First-principles data

compound; case; theory; remark; free energy of the product complex with respect to the isolated reactants at 25 °C [kJ/mol]
the aqueous cleavage of the Si-Ge bond of Si(OH)3-Ge(SiH3)3 (a cluster model of SiGe) by HF; 3 further explicit waters, etchant at 1 mol/L, associative path; LC-ωPBE-D3(BJ)/SMD//B3LYP-D4; this method missed its lab check; -79.2